Computed values

Crystal, Space group, Case, Method, Remark, Result
SnTe4Zr, "Cmc21, orthorhombic", -, HSE06+D3, -, heat of formation -0.66 eV/atom
BaNi2P2, "I4/mmm, tetragonal", -, r²SCAN, -, bulk elastic modulus 81 GPa
GeO6Ti2, "P42/mnm, tetragonal", temperature: 300, r²SCAN+U+rVV10, -, "κph ∥ c (300 K, BTE, r2SCAN with Hubbard U) 11.03 W m-1 K-1; relative increase in lattice thermal conductivity κ_lat without isotope scattering at 300 K, from r2SCAN+U with van der Waals corrections 1.48 %"
SbTe4Y5, "I4/mmm, tetragonal", -, r²SCAN+rVV10, -, magnetization M 0.00 μB/atom
HfO8Zr3, "P1, triclinic", -, r²SCAN, -, shear modulus 109 GPa; Young's modulus E 280 GPa
Cs3In2Sb2, "Immm, orthorhombic", -, r²SCAN+rVV10, -, average volume per atom 44.4 A^3/atom
Cu2Sb2Sr(111) slab, "P4/nmm, tetragonal", -, r²SCAN+rVV10, -, work function 4.14 eV
SrLu2O4, Cmcm, temperature: 300, Boltzmann equation in the hybrid HSE06, -, "direction-averaged lattice thermal conductivity κ_lat at 300 K from the HSE06 phonon BTE 8.41 W m-1 K-1; HSE06-BTE phonon thermal conductivity at 300 K, minimised over all directions 5.91 W m-1 K-1; lattice thermal conductivity anisotropy ratio κ_max/κ_min at 300 K (BTE, HSE06) 2.00; HSE06-BTE average phonon linewidth normalized by frequency at 300 K 2.01 %; HSE06 BTE fraction of phonon thermal conductivity arising from intermode tunneling at 300 K 4.03 %"
Au6CuMg5, "Immm, orthorhombic", -, r²SCAN, -, volumetric mass density 11.18 g/cc; E_hull (compound itself excluded from the hull) 12 meV atom⁻¹; crystal binding energy relative to isolated atoms 3.26 eV/atom; N(EF) 0.27 per eV per atom
OSc2, "I41/amd, tetragonal", -, r²SCAN+rVV10, -, heat of formation -2.19 eV/atom
chalcopyrite As2BeSi, -, -, "AMSET without the carriers' screening of phonons (r²SCAN's bands fitted to HSE06's, with spin-orbit coupling)", -, "relative contribution of polar optical phonons to electron scattering in the pure crystal at 900 K 80 %; AMSET n-type PF_best/PF_worst at 900 K and the optimal doping for the best axis 1.3; maximum n-type power factor along the best axis at 900 K (AMSET) 91.6 μW/(cm K²); σ (AMSET, ne = 10¹⁹ cm⁻³, T = 900 K) 138 S/cm; AMSET-calculated mobility at 900 K for an electron concentration of 10¹⁹ cm⁻³ 86 cm²/(V s)"
In2Ti2O7, C2/m, -, r²SCANh, without LO-TO splitting, highest Γ-point phonon frequency 894 cm⁻¹
In2HfO5, Pnma, -, r²SCAN, -, maximum directional lattice thermal conductivity at 300 K from the Boltzmann transport equation with r2SCAN 2.80 W m-1 K-1
Ba3BiO, "Pm-3m, cubic", -, "the bands' velocities (r²SCAN, with PBEsol's spin-orbit correction)", -, "plasma frequency ωp (r²SCAN, with any spin-orbit correction) 3.32 eV"
PtTeIBr, P21/m, -, HSE, -, calculated band gap 0.27 eV
AlSe, R3m, -, r²SCAN, -, average volume per atom 26.1 A^3/atom
Sc5Sb4Se, Immm, -, "r²SCAN, from the optical spectrum", -, free-carrier plasma energy 3.05 eV
Pt2Cu, P-3m1, (0001) surface, r²SCAN, -, work function 5.67 eV
BaO6W2, "Cmcm, orthorhombic", temperature: 300, Boltzmann equation in r²SCAN, "without scattering by electrons; metallic, and in good metals electrons carry most of the heat; the lattice part leaves out scattering by electrons, so may be too high", "average κL at 300 K (BTE, r2SCAN) 9.92 W m-1 K-1; smallest principal value of the lattice thermal conductivity tensor at 300 K calculated with the r²SCAN functional 6.32 W m-1 K-1; lattice thermal conductivity anisotropy κ_max/κ_min at 300 K (r2SCAN) 2.59"
Ti5Te4, I4/m, -, "r²SCAN, harmonic", -, "max. phonon frequency at q = 0 (r2SCAN, without NAC) 275 cm⁻¹; max. imag. phonon freq. (r2SCAN, listed as negative, 0 if none) -13 cm⁻¹; lowest zone-centre optical mode frequency calculated with r2SCAN (negative if imaginary) 75 cm⁻¹; highest r2SCAN phonon frequency 276 cm⁻¹; lowest r2SCAN phonon frequency at zone-boundary points q = G/2 (negative if imaginary) -13 cm⁻¹"
AgInMg2Te4, "I-42m, tetragonal", -, r²SCAN+rVV10, -, maximum directional lattice thermal conductivity at 300 K from the Boltzmann transport equation with r2SCAN 2.53 W m-1 K-1
AlGe3Ti2, "Pmmn, orthorhombic", spin-orbit: if heavy, "phonons alone in r²SCAN, at 300 K", -, "ρph(300 K) from r2SCAN with any SOC correction 25.28 μΩ·cm; r2SCAN electron mean free path at 300 K, including any spin-orbit correction 9.3 nm"
RhPd2Be3, P4/mmm, -, r²SCAN, -, "avg. imaginary dielectric constant from band-to-band transitions (800–2500 nm) 18.5; volume-normalized absorption cross-section of a small spherical particle in water, averaged over λ = 700–1350 nm 6.1 μm² per μm³; volume-normalized absorption cross-section of a small spherical particle in water, averaged over λ = 400–700 nm 16.9 μm² per μm³"
Fe5Ga2Si, I4/mmm, (101) surface, r²SCAN, -, work function 4.40 eV